Relaxed structures from a DFT study of Mo on B's site in Al7BN8 (Cm)

They can include metastable forms and reference structures, such as a clean host or a free molecule. Learned potentials proposed many of the starting structures, and made any amorphous part.

A periodic cell (Al42B5MoN48, charge -1), relaxed in HSE06:
96
Lattice="9.7657 0 0.0055 4.8829 -9.1373 0.0027 -0.0177 0 -10.5579" pbc="T T T"
Al 4.992 -6.083 -10.541
N 12.89 -6.092 -10.541
N 8.008 -3.058 -10.544
Al 9.875 -3.067 -10.539
N 3.111 -0.006 -10.517
Al 5.002 -0.006 -10.535
Al 7.344 -7.579 -9.721
N 10.416 -7.596 -9.684
Al 12.273 -7.594 -9.662
Al 2.462 -1.571 -9.724
N 5.533 -1.554 -9.687
Al 7.39 -1.556 -9.665
N 5.468 -7.632 -9.645
Al 2.477 -4.619 -9.64
N 10.359 -4.608 -9.627
N 5.476 -4.542 -9.63
Al 7.361 -4.53 -9.638
N 10.352 -1.518 -9.642
N 8.055 -7.326 -8.041
N 3.174 -1.825 -8.045
Al 9.892 -7.557 -7.905
Al 4.931 -4.587 -7.853
Al 9.815 -4.564 -7.85
Al 5.009 -1.593 -7.908
Al 4.92 -7.621 -7.849
N 12.756 -7.495 -7.803
N 3.023 -4.788 -7.794
N 7.906 -4.363 -7.79
N 7.871 -1.655 -7.805
Al 9.803 -1.529 -7.847
N 5.527 -6.095 -6.999
N 10.611 -6.076 -6.999
B 12.218 -6.107 -7.009
Al 7.361 -5.988 -7
Al 2.478 -3.162 -7.004
N 5.728 -3.074 -7.003
N 10.411 -3.054 -6.997
B 7.336 -3.043 -7.012
N 0.627 -0.007 -7.012
Mo 2.944 -0.007 -7.026
N 5.455 -0.006 -7.006
Al 7.348 -0.006 -6.975
N 12.751 -6.102 -5.398
N 7.869 -3.048 -5.401
Al 4.874 -6.1 -5.282
N 7.994 -6.105 -5.259
Al 9.883 -6.11 -5.262
Al 9.758 -3.05 -5.28
N 3.112 -3.045 -5.263
Al 5 -3.04 -5.266
Al 0.098 -0.006 -5.261
Al 4.889 -0.007 -5.198
N 7.969 -0.006 -5.234
N 3.054 -0.006 -4.927
Al 12.267 -7.642 -4.351
Al 2.489 -4.557 -4.38
N 5.489 -4.595 -4.368
Al 7.372 -4.592 -4.377
N 10.372 -4.555 -4.365
Al 7.385 -1.508 -4.354
N 5.464 -7.587 -4.338
N 10.405 -7.617 -4.336
Al 7.343 -7.545 -4.26
Al 2.461 -1.605 -4.263
N 10.347 -1.562 -4.336
N 5.523 -1.533 -4.339
Al 4.945 -7.629 -2.563
Al 9.84 -7.598 -2.572
Al 4.955 -4.567 -2.591
Al 9.837 -4.583 -2.588
Al 4.958 -1.552 -2.575
Al 9.829 -1.521 -2.56
N 12.8 -7.757 -2.499
N 7.919 -7.439 -2.453
N 7.92 -4.686 -2.54
N 3.038 -4.464 -2.543
N 3.036 -1.71 -2.457
N 7.919 -1.393 -2.502
N 5.704 -6.087 -1.736
B 7.353 -6.076 -1.71
N 10.43 -6.084 -1.715
Al 12.266 -6.098 -1.703
B 2.47 -3.074 -1.714
N 5.547 -3.065 -1.718
Al 7.383 -3.052 -1.706
N 10.587 -3.062 -1.734
N 0.673 -0.006 -1.719
Al 2.512 -0.006 -1.705
N 5.701 -0.006 -1.742
B 7.342 -0.006 -1.718
N 7.859 -6.047 -0.174
N 2.977 -3.103 -0.178
N 7.888 -0.006 -0.139
Al 9.762 -6.099 -0.002
Al 4.879 -3.051 -0.004
Al 0.014 -0.006 0.001

A periodic cell (Al42B5MoN48, charge -1, net moment 2 μB), relaxed in HSE06:
96
Lattice="9.7657 0 0.0055 4.8829 -9.1373 0.0027 -0.0177 0 -10.5579" pbc="T T T"
Al 5.002 -6.087 -10.538
N 12.896 -6.092 -10.537
N 8.01 -3.062 -10.54
Al 9.878 -3.073 -10.543
N 3.121 -0.005 -10.535
Al 5.005 -0.006 -10.544
Al 7.36 -7.601 -9.677
N 10.416 -7.598 -9.686
Al 12.275 -7.594 -9.664
Al 2.463 -1.564 -9.745
N 5.539 -1.557 -9.7
Al 7.394 -1.555 -9.678
N 5.474 -7.635 -9.638
Al 2.48 -4.617 -9.641
N 10.359 -4.611 -9.624
N 5.474 -4.541 -9.626
Al 7.361 -4.535 -9.63
N 10.348 -1.524 -9.646
N 3.192 -1.886 -8.084
N 8.067 -7.298 -8.01
Al 4.916 -7.628 -7.85
Al 9.888 -7.545 -7.914
Al 4.931 -4.601 -7.85
Al 5.04 -1.627 -7.928
Al 9.777 -1.546 -7.858
N 12.744 -7.505 -7.798
N 3.022 -4.805 -7.79
Al 9.807 -4.571 -7.848
N 7.9 -4.355 -7.78
N 7.846 -1.65 -7.807
Mo 2.86 -0.118 -7.089
N 5.528 -6.106 -6.994
N 10.614 -6.078 -6.994
B 12.218 -6.11 -7.005
Al 7.367 -5.992 -6.977
Al 2.479 -3.185 -7
N 5.728 -3.088 -6.998
B 7.334 -3.05 -7.008
N 10.409 -3.059 -7.002
N 0.6 -0.029 -7.021
N 5.388 -0.014 -7.002
Al 7.326 -0.007 -6.973
N 12.754 -6.097 -5.395
N 7.872 -3.035 -5.399
Al 4.876 -6.096 -5.279
Al 9.889 -6.095 -5.255
N 3.114 -3.039 -5.264
Al 4.999 -3.041 -5.263
Al 9.763 -3.042 -5.28
Al 0.093 -0.004 -5.261
N 8.006 -6.076 -5.241
Al 4.893 -0.004 -5.17
N 7.958 0 -5.238
N 7.952 -9.099 -4.915
N 5.493 -4.591 -4.365
Al 7.377 -4.577 -4.366
Al 2.494 -4.55 -4.375
N 10.38 -4.542 -4.361
N 5.463 -7.585 -4.34
N 10.412 -7.607 -4.334
Al 12.272 -7.633 -4.346
Al 7.35 -7.523 -4.266
Al 2.474 -1.574 -4.283
N 10.355 -1.551 -4.34
N 5.524 -1.533 -4.336
Al 7.387 -1.503 -4.349
Al 4.95 -7.625 -2.563
Al 9.837 -7.589 -2.571
Al 4.957 -4.566 -2.588
Al 9.838 -4.578 -2.586
Al 4.954 -1.551 -2.572
Al 9.838 -1.516 -2.563
N 12.804 -7.754 -2.498
N 7.918 -7.419 -2.45
N 7.923 -4.676 -2.532
N 3.041 -4.463 -2.544
N 3.035 -1.706 -2.467
N 7.924 -1.389 -2.502
Al 7.401 -9.13 -1.715
N 5.705 -6.085 -1.734
B 7.355 -6.077 -1.699
N 10.433 -6.08 -1.712
Al 12.27 -6.094 -1.7
B 2.471 -3.071 -1.722
N 5.549 -3.062 -1.718
N 10.589 -3.058 -1.738
Al 7.386 -3.048 -1.702
N 0.678 -0.002 -1.72
N 5.706 -0.002 -1.748
B 7.347 -0.002 -1.722
N 7.855 -6.055 -0.161
N 2.973 -3.103 -0.192
N 7.893 -0.004 -0.141
Al 9.755 -6.1 -0.001
Al 4.874 -3.056 -0.009
Al 0.02 -0.005 0

A periodic cell (Al42B5MoN48, charge -1, net moment 4 μB), relaxed in HSE06 with forces of up to 0.15 eV/Å left:
96
Lattice="9.7657 0 0.0055 4.8829 -9.1373 0.0027 -0.0177 0 -10.5579" pbc="T T T"
Al 5.01 -0.005 -10.551
Al 5.003 -6.083 -10.541
N 12.898 -6.092 -10.539
N 8.015 -3.058 -10.539
Al 9.885 -3.067 -10.538
N 3.129 -0.005 -10.545
Al 7.367 -7.595 -9.71
N 10.423 -7.598 -9.695
Al 12.276 -7.594 -9.672
Al 2.484 -1.556 -9.717
Al 7.392 -1.555 -9.675
N 5.539 -1.55 -9.698
N 5.475 -7.633 -9.642
Al 2.484 -4.616 -9.632
N 10.36 -4.609 -9.621
N 5.477 -4.54 -9.625
Al 7.365 -4.534 -9.629
N 10.358 -1.517 -9.638
N 8.083 -7.257 -8.062
N 3.199 -1.903 -8.071
Al 4.89 -7.598 -7.864
Al 9.903 -7.524 -7.925
Al 5.018 -1.626 -7.928
Al 9.77 -1.55 -7.861
N 12.73 -7.509 -7.799
N 3.018 -4.809 -7.78
Al 4.923 -4.588 -7.85
Al 9.809 -4.561 -7.846
N 7.9 -4.344 -7.774
N 7.844 -1.642 -7.802
Mo 2.719 -0.015 -7.078
N 5.529 -6.098 -6.999
N 10.613 -6.069 -6.99
B 12.216 -6.108 -7.006
Al 7.372 -5.987 -6.986
Al 2.488 -3.168 -6.992
N 5.729 -3.08 -6.994
B 7.332 -3.046 -7.007
N 10.412 -3.049 -6.997
N 0.563 -0.005 -7.023
N 5.343 -0.006 -7
Al 7.304 -0.007 -6.975
N 12.759 -6.11 -5.395
N 7.878 -3.039 -5.397
Al 4.883 -6.102 -5.28
Al 9.891 -6.096 -5.254
N 3.127 -3.059 -5.255
Al 5.009 -3.054 -5.257
Al 9.766 -3.047 -5.277
N 8.01 -6.086 -5.249
Al 0.069 -0.005 -5.248
Al 4.912 -0.007 -5.151
N 7.943 -0.006 -5.242
N 3.094 -0.006 -4.894
Al 2.501 -4.563 -4.373
N 5.502 -4.603 -4.362
Al 7.383 -4.584 -4.368
N 10.386 -4.546 -4.361
N 5.473 -7.596 -4.345
N 10.414 -7.605 -4.329
Al 12.272 -7.636 -4.342
Al 7.365 -7.547 -4.28
Al 2.482 -1.601 -4.282
N 10.356 -1.552 -4.343
N 5.531 -1.545 -4.33
Al 7.388 -1.513 -4.345
Al 4.958 -7.629 -2.564
Al 9.836 -7.592 -2.568
Al 4.96 -4.569 -2.586
Al 9.841 -4.58 -2.586
Al 4.95 -1.557 -2.57
Al 9.842 -1.522 -2.561
N 12.811 -7.756 -2.498
N 7.916 -7.421 -2.459
N 7.928 -4.678 -2.538
N 3.045 -4.47 -2.54
N 3.033 -1.725 -2.464
N 7.928 -1.394 -2.501
N 5.712 -0.005 -1.753
N 5.706 -6.088 -1.737
B 7.357 -6.079 -1.71
N 10.433 -6.082 -1.711
Al 12.271 -6.096 -1.7
B 2.474 -3.076 -1.713
N 5.55 -3.065 -1.712
Al 7.388 -3.053 -1.702
N 10.589 -3.062 -1.735
N 0.684 -0.006 -1.722
Al 2.525 -0.006 -1.725
B 7.355 -0.005 -1.725
N 7.854 -6.048 -0.18
N 2.97 -3.104 -0.187
N 7.896 -0.007 -0.143
Al 9.755 -6.096 -0.001
Al 4.87 -3.053 -0.002
Al 0.025 -0.007 -0.003

A periodic cell (Al42B5MoN48, charge -3, net moment 2 μB), relaxed in HSE06 with forces of up to 0.12 eV/Å left:
96
Lattice="9.7657 0 0.0055 4.8829 -9.1373 0.0027 -0.0177 0 -10.5579" pbc="T T T"
N 7.974 -9.128 -10.503
N 7.983 -3.061 -10.519
Al 9.857 -3.039 -10.53
Al 4.974 -0.017 -10.536
Al 7.333 -7.563 -9.736
N 10.406 -7.592 -9.717
Al 12.267 -7.59 -9.745
Al 2.47 -4.61 -9.703
N 5.505 -1.556 -9.662
N 5.455 -7.611 -9.646
N 10.344 -4.595 -9.642
N 5.472 -4.543 -9.625
Al 7.355 -4.543 -9.628
Al 7.366 -1.567 -9.63
Al 2.459 -1.526 -9.628
N 10.337 -1.5 -9.613
N 8.059 -7.245 -8.075
Al 4.872 -7.586 -7.859
Al 9.913 -7.515 -7.945
N 12.715 -7.511 -7.884
N 3.006 -4.772 -7.867
Al 4.909 -4.583 -7.851
Al 9.805 -4.54 -7.862
N 3.162 -1.828 -7.95
Al 4.985 -1.595 -7.889
N 7.896 -4.339 -7.776
N 7.845 -1.639 -7.768
Al 9.783 -1.514 -7.829
Mo 7.733 -8.998 -7.072
B 12.214 -6.09 -7.081
N 5.462 -9.107 -7.014
N 10.264 -9.118 -6.994
Al 12.208 -9.103 -6.951
N 5.509 -6.083 -6.982
N 10.582 -6.051 -7.038
Al 7.343 -5.956 -6.974
Al 2.482 -3.187 -6.956
N 5.718 -3.069 -6.987
B 7.33 -3.028 -6.987
N 10.405 -3.042 -6.989
N 12.716 -6.114 -5.62
N 7.876 -3.04 -5.39
N 8.011 -6.109 -5.254
Al 9.912 -6.104 -5.265
Al 9.773 -3.06 -5.26
Al 4.958 -9.135 -5.249
Al 9.796 -9.135 -5.151
N 12.826 -9.097 -5.206
Al 4.811 -6.104 -5.231
N 3.112 -3.124 -5.211
Al 4.991 -3.06 -5.243
N 3.083 -0.066 -4.923
N 5.492 -7.612 -4.351
N 5.516 -4.592 -4.365
Al 7.383 -4.598 -4.356
N 10.393 -4.56 -4.36
Al 7.364 -7.584 -4.274
N 10.42 -7.607 -4.331
Al 12.327 -7.499 -4.263
Al 2.557 -4.713 -4.276
Al 2.469 -1.646 -4.252
N 10.342 -1.557 -4.333
N 5.525 -1.543 -4.329
Al 7.388 -1.489 -4.335
Al 4.852 -7.573 -2.592
Al 9.873 -7.605 -2.563
Al 4.853 -4.624 -2.608
Al 9.877 -4.568 -2.581
Al 4.93 -1.578 -2.562
Al 9.81 -1.495 -2.551
N 7.94 -7.438 -2.459
N 7.945 -4.698 -2.53
N 7.906 -1.468 -2.49
N 12.741 -7.973 -2.397
N 2.971 -4.234 -2.415
N 3.017 -1.644 -2.432
Al 12.342 -6.092 -1.911
N 5.532 -9.104 -1.718
Al 7.373 -9.109 -1.701
N 5.74 -6.087 -1.73
B 7.363 -6.073 -1.721
N 10.464 -6.082 -1.733
N 5.524 -3.102 -1.716
Al 7.363 -3.096 -1.697
B 2.463 -2.992 -1.67
N 10.547 -3.011 -1.707
N 5.667 -0.054 -1.722
B 7.331 -0.084 -1.692
N 7.874 -6.041 -0.183
N 12.899 -6.083 -0.071
N 2.959 -3.03 -0.111
N 7.875 -0.059 -0.095
Al 4.883 -9.134 0.002
Al 4.995 -6.073 -0.009
Al 9.778 -6.085 -0.038
Al 4.857 -3.052 -0.005

A periodic cell (Al42B5MoN48, charge -3, net moment 4 μB), relaxed in HSE06:
96
Lattice="9.7657 0 0.0055 4.8829 -9.1373 0.0027 -0.0177 0 -10.5579" pbc="T T T"
N 7.984 -9.128 -10.521
N 7.986 -3.064 -10.517
Al 9.858 -3.045 -10.534
Al 4.98 -0.016 -10.546
Al 7.352 -7.577 -9.707
N 10.406 -7.598 -9.713
Al 12.265 -7.592 -9.744
Al 2.472 -4.611 -9.705
N 5.512 -1.556 -9.67
Al 2.465 -1.526 -9.66
N 5.463 -7.617 -9.639
N 10.345 -4.597 -9.64
N 5.472 -4.543 -9.622
Al 7.357 -4.547 -9.622
Al 7.367 -1.566 -9.641
N 10.337 -1.504 -9.617
N 8.065 -7.238 -8.06
N 3.176 -1.869 -8.003
Al 4.864 -7.581 -7.863
Al 9.889 -7.513 -7.943
N 12.712 -7.518 -7.881
N 3.006 -4.785 -7.867
Al 9.8 -4.553 -7.86
Al 4.997 -1.615 -7.899
Al 4.911 -4.592 -7.848
N 7.892 -4.338 -7.768
N 7.828 -1.639 -7.772
Al 9.754 -1.542 -7.842
Mo 7.561 -9.103 -7.058
B 12.215 -6.092 -7.078
N 5.419 -9.129 -7.014
N 10.225 -9.124 -6.995
Al 12.191 -9.104 -6.955
N 5.513 -6.091 -6.977
N 10.585 -6.057 -7.034
Al 7.355 -5.979 -6.964
Al 2.487 -3.194 -6.967
N 5.718 -3.075 -6.984
B 7.329 -3.036 -6.987
N 10.406 -3.048 -6.994
N 12.721 -6.108 -5.62
N 7.882 -3.03 -5.389
Al 9.92 -6.089 -5.26
Al 9.781 -3.053 -5.261
Al 4.932 -9.133 -5.234
N 12.81 -9.091 -5.21
Al 4.813 -6.099 -5.229
N 8.023 -6.084 -5.242
N 3.116 -3.11 -5.222
Al 4.992 -3.058 -5.242
Al 9.815 -9.128 -5.134
N 3.11 -0.02 -4.889
N 5.493 -7.61 -4.353
N 5.52 -4.587 -4.364
Al 7.389 -4.584 -4.351
N 10.403 -4.547 -4.356
Al 7.373 -7.555 -4.272
N 10.432 -7.593 -4.328
Al 12.333 -7.483 -4.257
Al 2.564 -4.704 -4.277
Al 2.484 -1.622 -4.264
N 5.528 -1.544 -4.326
Al 7.388 -1.488 -4.331
N 10.352 -1.545 -4.337
Al 4.857 -7.568 -2.59
Al 9.87 -7.598 -2.564
Al 4.859 -4.62 -2.606
Al 9.878 -4.565 -2.579
Al 4.928 -1.575 -2.56
Al 9.819 -1.494 -2.551
N 7.939 -7.42 -2.454
N 7.947 -4.691 -2.524
N 7.913 -1.466 -2.491
N 12.749 -7.971 -2.397
N 2.978 -4.234 -2.423
N 3.017 -1.642 -2.438
Al 12.347 -6.09 -1.908
N 5.537 -9.1 -1.72
Al 7.379 -9.098 -1.712
N 5.74 -6.083 -1.726
B 7.368 -6.07 -1.711
N 10.467 -6.079 -1.73
N 5.528 -3.098 -1.716
Al 7.367 -3.092 -1.695
B 2.471 -2.993 -1.681
N 10.55 -3.01 -1.71
B 7.339 -0.08 -1.697
N 5.672 -0.05 -1.729
N 7.872 -6.045 -0.175
N 12.905 -6.086 -0.066
N 2.959 -3.035 -0.129
N 7.879 -0.058 -0.098
Al 4.887 -9.133 0.001
Al 5.003 -6.077 -0.005
Al 9.776 -6.089 -0.035
Al 4.857 -3.055 -0.006

A periodic cell (Al42B5MoN48, charge -2, net moment 1 μB), relaxed in HSE06:
96
Lattice="9.7657 0 0.0055 4.8829 -9.1373 0.0027 -0.0177 0 -10.5579" pbc="T T T"
Al 4.847 -3.042 -10.553
Al 4.998 -6.082 -10.538
Al 9.73 -6.109 -10.55
N 12.892 -6.088 -10.536
N 8.009 -3.062 -10.538
Al 9.88 -3.07 -10.537
Al 5.003 -0.006 -10.536
Al 7.359 -7.614 -9.698
N 10.427 -7.601 -9.686
Al 12.278 -7.594 -9.656
Al 7.396 -1.556 -9.661
Al 2.473 -1.541 -9.711
N 5.545 -1.549 -9.691
N 5.47 -7.633 -9.648
Al 2.478 -4.607 -9.633
N 10.355 -4.613 -9.624
N 5.472 -4.537 -9.627
Al 7.36 -4.542 -9.629
N 10.352 -1.519 -9.647
N 8.079 -7.217 -8.085
N 3.198 -1.943 -8.101
Al 9.871 -7.568 -7.908
Al 4.991 -1.586 -7.915
Al 4.933 -7.623 -7.848
N 12.765 -7.501 -7.799
N 3.019 -4.812 -7.785
Al 4.924 -4.576 -7.85
Al 9.805 -4.579 -7.846
N 7.899 -4.343 -7.78
N 7.88 -1.652 -7.804
Al 9.814 -1.531 -7.848
Mo 2.951 -0.027 -7.051
N 5.527 -6.088 -6.997
N 10.616 -6.087 -6.998
B 12.22 -6.119 -7.013
Al 7.364 -5.981 -6.992
Al 2.479 -3.179 -7.003
N 5.732 -3.065 -7.003
N 10.408 -3.065 -6.996
B 7.337 -3.034 -7.016
N 0.609 -0.01 -7.01
N 5.47 -0.009 -7.002
Al 7.352 -0.008 -6.971
N 12.754 -6.108 -5.393
N 7.871 -3.039 -5.395
Al 4.875 -6.096 -5.282
Al 9.88 -6.115 -5.267
N 3.109 -3.057 -5.259
Al 9.757 -3.052 -5.28
Al 4.996 -3.03 -5.272
Al 0.109 -0.005 -5.259
N 7.995 -6.083 -5.25
Al 4.866 -0.004 -5.202
N 7.976 -0.005 -5.227
N 3.059 -0.002 -4.837
Al 2.488 -4.566 -4.378
N 5.487 -4.587 -4.367
Al 7.37 -4.578 -4.372
N 10.372 -4.558 -4.364
Al 7.383 -1.504 -4.352
N 5.462 -7.58 -4.338
N 10.407 -7.616 -4.336
Al 12.266 -7.643 -4.349
Al 7.347 -7.536 -4.267
Al 2.463 -1.608 -4.266
N 10.346 -1.567 -4.335
N 5.524 -1.53 -4.338
Al 4.945 -7.625 -2.565
Al 9.83 -7.597 -2.576
Al 4.95 -4.563 -2.589
Al 9.832 -4.586 -2.587
Al 4.948 -1.55 -2.578
Al 9.829 -1.523 -2.562
N 12.8 -7.756 -2.495
N 7.911 -7.411 -2.457
N 7.917 -4.671 -2.539
N 3.035 -4.475 -2.545
N 3.029 -1.733 -2.461
N 7.918 -1.392 -2.498
N 5.696 -6.082 -1.738
B 7.352 -6.074 -1.705
N 10.424 -6.086 -1.709
Al 12.262 -6.099 -1.696
B 2.469 -3.075 -1.711
N 5.541 -3.061 -1.713
N 10.58 -3.066 -1.736
Al 7.379 -3.048 -1.698
N 0.674 -0.005 -1.728
Al 2.517 -0.003 -1.743
N 5.704 -0.004 -1.746
B 7.343 -0.005 -1.716
N 7.848 -6.051 -0.183
N 2.965 -3.101 -0.191
N 7.896 -0.006 -0.141
Al 0.022 -0.006 -0.002
N 3.141 -0.006 -0.012

A periodic cell (Al42B5MoN48, net moment 1 μB), relaxed in HSE06:
96
Lattice="9.7657 0 0.0055 4.8829 -9.1373 0.0027 -0.0177 0 -10.5579" pbc="T T T"
Al 0 -0.001 -10.557
Al 5 -6.079 -10.542
N 12.898 -6.089 -10.54
Al 9.883 -3.06 -10.539
N 8.015 -3.049 -10.543
N 3.117 -0.001 -10.506
Al 5.007 -0.001 -10.541
Al 7.35 -7.576 -9.723
N 10.412 -7.587 -9.685
Al 12.274 -7.589 -9.672
Al 2.468 -1.563 -9.723
N 5.529 -1.552 -9.688
Al 7.391 -1.55 -9.675
N 5.475 -7.626 -9.638
Al 2.482 -4.62 -9.644
N 10.365 -4.601 -9.624
N 5.483 -4.538 -9.627
Al 7.366 -4.519 -9.641
N 10.359 -1.512 -9.635
N 8.052 -7.37 -7.991
N 3.17 -1.768 -7.993
Al 4.899 -7.609 -7.858
Al 9.931 -7.531 -7.914
Al 4.937 -4.594 -7.854
Al 9.821 -4.545 -7.851
Al 5.046 -1.608 -7.917
Al 9.783 -1.53 -7.856
N 12.737 -7.497 -7.799
N 3.028 -4.776 -7.793
N 7.911 -4.364 -7.79
N 7.853 -1.643 -7.802
Mo 7.727 -9.133 -7.088
N 5.532 -6.101 -6.998
N 10.61 -6.058 -6.994
B 12.219 -6.092 -6.997
Al 7.364 -5.971 -6.981
Al 2.481 -3.167 -6.985
N 5.727 -3.081 -6.998
B 7.336 -3.045 -7
N 10.415 -3.038 -6.995
N 0.634 -0.001 -7.016
N 5.385 -0.001 -6.996
Al 7.327 -0.001 -6.971
N 12.752 -6.095 -5.401
N 7.87 -3.044 -5.404
Al 4.879 -6.097 -5.278
N 8.003 -6.101 -5.253
Al 9.889 -6.091 -5.251
N 3.12 -3.038 -5.256
Al 5.007 -3.048 -5.255
Al 9.762 -3.043 -5.275
Al 0.088 -0.001 -5.251
Al 4.912 -0.001 -5.168
N 7.96 -0.001 -5.242
N 3.057 -0.002 -5.011
N 5.498 -4.597 -4.363
Al 7.38 -4.59 -4.367
Al 2.497 -4.548 -4.369
N 10.381 -4.541 -4.36
N 5.472 -7.588 -4.341
N 10.406 -7.607 -4.332
Al 12.272 -7.633 -4.346
Al 7.353 -7.547 -4.264
Al 2.47 -1.593 -4.267
N 10.355 -1.55 -4.339
N 5.524 -1.531 -4.335
Al 7.389 -1.506 -4.348
Al 4.954 -7.626 -2.562
Al 9.848 -7.59 -2.563
Al 4.963 -4.564 -2.586
Al 9.846 -4.575 -2.584
Al 4.965 -1.549 -2.567
Al 9.837 -1.513 -2.559
N 12.807 -7.75 -2.501
N 7.927 -7.445 -2.457
N 7.928 -4.688 -2.532
N 3.046 -4.451 -2.534
N 3.044 -1.694 -2.46
N 7.925 -1.389 -2.503
N 5.714 -6.086 -1.735
B 7.355 -6.07 -1.71
N 10.439 -6.077 -1.714
Al 12.275 -6.09 -1.703
B 2.473 -3.069 -1.712
N 5.556 -3.061 -1.717
N 10.597 -3.052 -1.732
Al 7.392 -3.049 -1.706
N 0.68 0 -1.713
Al 2.518 -0.001 -1.698
N 5.71 0 -1.742
B 7.35 -0.001 -1.721
N 7.866 -6.046 -0.162
N 2.984 -3.093 -0.164
N 7.89 -0.001 -0.137
Al 9.768 -6.084 -0.008
Al 4.886 -3.055 -0.011

A periodic cell (Al42B5MoN48, charge +3), relaxed in DD-RSH-CAM with forces of up to 0.21 eV/Å left:
96
Lattice="9.7657 0 0.0055 4.8829 -9.1373 0.0027 -0.0177 0 -10.5579" pbc="T T T"
Al 4.997 -6.074 -10.553
Al 9.88 -3.065 -10.55
N 12.898 -6.098 -10.538
N 8.015 -3.042 -10.54
N 3.119 -0.001 -10.528
Al 5.007 -0.001 -10.549
Al 7.343 -7.594 -9.787
Al 2.461 -1.545 -9.79
N 10.371 -7.585 -9.66
Al 12.247 -7.589 -9.695
Al 2.479 -4.627 -9.657
Al 7.363 -4.513 -9.654
N 5.488 -1.554 -9.663
Al 7.363 -1.55 -9.698
N 5.485 -7.636 -9.636
N 10.368 -4.594 -9.626
N 5.486 -4.545 -9.628
N 10.368 -1.503 -9.633
N 7.975 -7.585 -7.884
Al 9.992 -7.562 -7.886
Al 4.849 -7.512 -7.916
Al 4.948 -4.588 -7.865
Al 9.831 -4.553 -7.862
N 3.092 -1.555 -7.887
Al 5.109 -1.576 -7.889
Al 9.732 -1.628 -7.914
N 12.738 -7.497 -7.806
N 3.036 -4.748 -7.8
N 7.919 -4.392 -7.797
N 7.854 -1.641 -7.809
N 5.539 -6.105 -6.996
N 10.593 -6.062 -6.991
B 12.215 -6.081 -6.979
Al 2.475 -3.191 -6.951
N 5.71 -3.077 -6.995
B 7.332 -3.056 -6.981
N 10.422 -3.034 -6.993
N 0.721 -0.002 -7.018
Mo 2.566 -0.001 -7.017
N 5.453 -0.001 -6.989
Al 7.356 -0.001 -6.976
Al 7.358 -5.947 -6.948
N 12.747 -6.096 -5.405
N 7.864 -3.043 -5.408
Al 4.872 -6.089 -5.271
N 8.01 -6.093 -5.253
Al 9.756 -3.051 -5.268
N 3.127 -3.046 -5.255
Al 9.896 -6.079 -5.239
Al 5.013 -3.061 -5.242
N 3.034 -0.001 -5.227
Al 5.013 -0.001 -5.195
N 7.962 -0.001 -5.247
Al 0.036 -0.002 -5.149
N 5.498 -7.595 -4.351
Al 2.496 -4.556 -4.352
N 5.5 -4.604 -4.359
N 10.382 -4.535 -4.356
N 10.384 -7.615 -4.336
Al 12.26 -7.625 -4.339
Al 7.379 -4.582 -4.349
N 5.501 -1.524 -4.338
Al 7.377 -1.514 -4.341
N 10.38 -1.545 -4.347
Al 7.357 -7.48 -4.244
Al 2.474 -1.659 -4.247
Al 4.953 -7.622 -2.552
Al 9.859 -7.594 -2.55
Al 4.966 -4.559 -2.578
Al 9.848 -4.581 -2.576
Al 4.976 -1.546 -2.553
N 12.81 -7.745 -2.514
N 7.937 -7.47 -2.475
N 7.929 -4.697 -2.523
N 3.046 -4.441 -2.525
N 3.054 -1.669 -2.478
Al 9.836 -1.517 -2.549
N 7.928 -1.394 -2.517
N 5.722 -6.089 -1.737
B 7.347 -6.059 -1.715
N 10.442 -6.082 -1.712
Al 12.275 -6.088 -1.702
B 2.464 -3.08 -1.718
N 5.559 -3.057 -1.715
Al 7.393 -3.051 -1.705
N 10.605 -3.05 -1.734
N 0.675 0 -1.715
Al 2.509 -0.001 -1.711
N 5.716 -0.001 -1.738
B 7.345 -0.001 -1.73
N 7.874 -6.053 -0.142
N 2.991 -3.087 -0.144
N 7.872 -0.001 -0.136
Al 9.774 -6.074 -0.013
Al 4.891 -3.066 -0.015
Al 9.761 -0.001 -0.009
